When Na2O7U2 (phase not stated) is measured, the formation enthalpy is -3203.8 kJ/mol (powder, 298.15 K, solution calorimetry). According to DFT (r2SCAN), Na$_2$O$_7$U$_2$ in C2/m has a ΔE$_f$ of -3.02 eV/atom.

According to r2SCAN+U+rVV10, ZnMn2Cl6 in C2/c has a ΔE$_f$ of -1.49 eV/atom.